Calculated properties

With harmonic transition-state theory on rev-vdW-DF2, we obtain for the reaction MoHCp(CO)* → MoCp(CO)* + H* on Mo(110) (remark: this method missed its lab check on barriers) a log10 of the forward rate constant in s⁻¹ at 200 °C of 9.3, a log10 of the forward rate constant in s⁻¹ at 300 °C of 10.0 and a log10 of the forward rate constant in s⁻¹ at 400 °C of 10.5.
Calculations on CH<sub>3</sub>CH<sub>2</sub>CH<sub>3</sub>_ads → CH<sub>3</sub>CH<sub>2</sub>CH<sub>2</sub>_ads + H_ads on aluminum-terminated Al<sub>3</sub>Ta(110) with harmonic transition-state theory on optB88-vdW//rev-vdW-DF2 (remark: the same calculation in rev-vdW-DF2 missed its lab check on barriers) yield a log10 of the forward rate constant in s⁻¹ at 200 °C of -4.4, a log10 of the forward rate constant in s⁻¹ at 300 °C of -1.6, a log10 of the forward rate constant in s⁻¹ at 400 °C of 0.3, a log10 of the reverse rate coefficient in s⁻¹ per surface site at 300 °C, for unit coverages of the reacting species of 3.1 and a log10 of the reaction probability per gas-surface collision at 300 °C of -13.7.
Calculations on the reaction Ni(Me-amd)* + H* → Ni* + HMe-amd* on Ni(111) (HMe-amd: N,N'-dimethylacetamidine, Me-amd: N,N'-dimethylacetamidinate) with harmonic transition-state theory on optB88-vdW//rev-vdW-DF2 (remark: the same calculation in rev-vdW-DF2 missed its lab check on barriers) yield a log10 of the forward rate constant in site⁻¹ s⁻¹ at 200 °C and unit coverages of 1.3, a log10 of the forward rate constant in site⁻¹ s⁻¹ at 300 °C and unit coverages of 3.5, a log10 of the forward rate constant in site⁻¹ s⁻¹ at 400 °C and unit coverages of 5.0 and a log10 of the reverse rate coefficient in s⁻¹ per surface site at 300 °C, for unit coverages of the reacting species of 9.6.
With harmonic transition-state theory on r2SCAN+rVV10//rev-vdW-DF2, we obtain for the reaction CHCCHCHCHCHO* + O* → CHCCHCCHCHO* + OH* on Ru(0001) (remark: the same calculation in rev-vdW-DF2 missed its lab check on barriers) a log10 of the forward rate constant in site⁻¹ s⁻¹ at 200 °C and unit coverages of -2.9, a log10 of the forward rate constant in site⁻¹ s⁻¹ at 300 °C and unit coverages of -0.1, a log10 of the forward rate constant in site⁻¹ s⁻¹ at 400 °C and unit coverages of 1.9 and a log10 of the reverse rate coefficient in s⁻¹ per surface site at 300 °C, for unit coverages of the reacting species of 2.7.
Calculations on SiFCH3(ads) → SiCH3(ads) + F(ads) on Si-terminated RhSi(011) (MnP type, axes b < a < c) with harmonic transition-state theory on rev-vdW-DF2 (remark: this method missed its lab check on barriers) yield a log10 of the forward rate constant in s⁻¹ at 200 °C of 8.7, a log10 of the forward rate constant in s⁻¹ at 300 °C of 9.4, a log10 of the forward rate constant in s⁻¹ at 400 °C of 9.9 and a log10 of the reverse rate coefficient in s⁻¹ per surface site at 300 °C, for unit coverages of the reacting species of 9.0.
Calculations on the reaction RhCl(PF3)2* → Rh(PF3)2* + Cl* on Rh(111) with harmonic transition-state theory on rev-vdW-DF2 (remark: this method missed its lab check on barriers; it probably has a faster way to split) yield a log10 of the forward rate constant in s⁻¹ at 200 °C of 12.2, a log10 of the forward rate constant in s⁻¹ at 300 °C of 12.3, a log10 of the forward rate constant in s⁻¹ at 400 °C of 12.4, a log10 of the reverse rate coefficient in s⁻¹ per surface site at 300 °C, for unit coverages of the reacting species of 11.4 and a log10 of the reaction probability per gas-surface collision at 300 °C of 0.0.
Calculations on CH2CNC* dissociation into CH2C* and CN* on Ir(111) with harmonic transition-state theory on r2SCAN+rVV10//rev-vdW-DF2 (remark: the same calculation in rev-vdW-DF2 missed its lab check on barriers) yield a log10 of the forward rate constant in s⁻¹ at 200 °C of 6.7, a log10 of the forward rate constant in s⁻¹ at 300 °C of 7.9, a log10 of the forward rate constant in s⁻¹ at 400 °C of 8.8 and a log10 of the reverse rate coefficient in s⁻¹ per surface site at 300 °C, for unit coverages of the reacting species of 1.9.
Calculations on the elementary step SiI<sub>2</sub>* → SiI* + I* at the Co/Si-terminated (100) surface of CoSi with harmonic transition-state theory on RPBE//rev-vdW-DF2 yield a log10 of the forward rate constant in s⁻¹ at 200 °C of 10.7, a log10 of the forward rate constant in s⁻¹ at 300 °C of 11.0, a log10 of the forward rate constant in s⁻¹ at 400 °C of 11.2, a log10 of the reverse rate coefficient in s⁻¹ per surface site at 300 °C, for unit coverages of the reacting species of 10.5 and a log10 of the reaction probability per gas-surface collision at 300 °C of 0.0.
With harmonic transition-state theory on r2SCAN+rVV10//rev-vdW-DF2, we obtain for cyclo[CH(O)CH<sub>2</sub>CH<sub>2</sub>CHCHCH<sub>2</sub>CH<sub>2</sub>CH]_ad + O_ad → cyclo[C(O)CH<sub>2</sub>CH<sub>2</sub>CHCHCH<sub>2</sub>CH<sub>2</sub>CH]_ad + OH_ad on the (111) surface of Cu (remark: the same calculation in rev-vdW-DF2 missed its lab check on barriers) a log10 of the forward rate constant in site⁻¹ s⁻¹ at 200 °C and unit coverages of 4.0, a log10 of the forward rate constant in site⁻¹ s⁻¹ at 300 °C and unit coverages of 5.7, a log10 of the forward rate constant in site⁻¹ s⁻¹ at 400 °C and unit coverages of 6.9 and a log10 of the reverse rate coefficient in s⁻¹ per surface site at 300 °C, for unit coverages of the reacting species of -3.6.
Calculations on the reaction Ir(CH3CH(CH2)CH3)(CO)3* + H* → Ir(CO)3* + CH3CH(CH3)CH3* on Al/Ir-terminated IrAl(110) with harmonic transition-state theory on optB88-vdW//rev-vdW-DF2 (remark: the same calculation in rev-vdW-DF2 missed its lab check on barriers) yield a log10 of the forward rate constant in site⁻¹ s⁻¹ at 200 °C and unit coverages of 1.1, a log10 of the forward rate constant in site⁻¹ s⁻¹ at 300 °C and unit coverages of 3.1, a log10 of the forward rate constant in site⁻¹ s⁻¹ at 400 °C and unit coverages of 4.6 and a log10 of the reverse rate coefficient in s⁻¹ per surface site at 300 °C, for unit coverages of the reacting species of 0.6.
Calculations on the reaction SiI* → I* + Si* on Ru/Si-terminated CsCl-type RuSi(110) with harmonic transition-state theory on RPBE//rev-vdW-DF2 yield a log10 of the forward rate constant in s⁻¹ at 200 °C of 5.8, a log10 of the forward rate constant in s⁻¹ at 300 °C of 7.0, a log10 of the forward rate constant in s⁻¹ at 400 °C of 7.8 and a log10 of the reverse rate coefficient in s⁻¹ per surface site at 300 °C, for unit coverages of the reacting species of 9.0.
Calculations on the reaction H2* → 2 H* on Al/Ni-terminated NiAl(110) precovered with 7.5 Cl per nm² (0.94 nm² cell) with harmonic transition-state theory on RPBE//rev-vdW-DF2 yield a log10 of the forward rate constant in s⁻¹ at 200 °C of 12.8, a log10 of the forward rate constant in s⁻¹ at 300 °C of 12.9, a log10 of the forward rate constant in s⁻¹ at 400 °C of 12.9, a log10 of the reverse rate coefficient in s⁻¹ per surface site at 300 °C, for unit coverages of the reacting species of 7.5 and a log10 of the reactive sticking coefficient at 300 °C, neglecting site blocking by the layer of -3.1.
Calculations on the dissociation of adsorbed CH<sub>3</sub>C(CH<sub>2</sub>)(CH<sub>3</sub>)N into adsorbed CH<sub>3</sub>C(CH<sub>2</sub>)CH<sub>3</sub> and N on Mo/N-terminated β-Mo<sub>2</sub>N(001) with harmonic transition-state theory on rev-vdW-DF2 (remark: this method missed its lab check on barriers) yield a log10 of the forward rate constant in s⁻¹ at 200 °C of 5.5, a log10 of the forward rate constant in s⁻¹ at 300 °C of 7.0, a log10 of the forward rate constant in s⁻¹ at 400 °C of 8.1 and a log10 of the reverse rate coefficient in s⁻¹ per surface site at 300 °C, for unit coverages of the reacting species of 2.4.
Calculations on the reaction Rh(acac)(CO)* → Rh(CO)* + acac* on Al/Rh-terminated RhAl(110) (acac: acetylacetonate) with harmonic transition-state theory on optB88-vdW//rev-vdW-DF2 (remark: the same calculation in rev-vdW-DF2 missed its lab check on barriers) yield a log10 of the forward rate constant in s⁻¹ at 200 °C of 7.2, a log10 of the forward rate constant in s⁻¹ at 300 °C of 8.4, a log10 of the forward rate constant in s⁻¹ at 400 °C of 9.2 and a log10 of the reverse rate coefficient in s⁻¹ per surface site at 300 °C, for unit coverages of the reacting species of 11.2.
Calculations on HCN_ads → CH_ads + N_ads on aluminum-terminated RuAl(100) with harmonic transition-state theory on rev-vdW-DF2 (remark: this method missed its lab check on barriers) yield a log10 of the forward rate constant in s⁻¹ at 200 °C of -3.2, a log10 of the forward rate constant in s⁻¹ at 300 °C of -0.2, a log10 of the forward rate constant in s⁻¹ at 400 °C of 1.9, a log10 of the reverse rate coefficient in s⁻¹ per surface site at 300 °C, for unit coverages of the reacting species of 1.5 and a log10 of the reaction probability per gas-surface collision at 300 °C of -4.4.
With harmonic transition-state theory on optB88-vdW//rev-vdW-DF2, we obtain for the formation of CCCC* and C2* from open-chain C6* on Al<sub>3</sub>Sc(111) terminated with both Al and Sc atoms (chain-C6: a chain of bare carbon atoms) (remark: the same calculation in rev-vdW-DF2 missed its lab check on barriers) a log10 of the forward rate constant in s⁻¹ at 200 °C of 0.7, a log10 of the forward rate constant in s⁻¹ at 300 °C of 2.9 and a log10 of the forward rate constant in s⁻¹ at 400 °C of 4.4.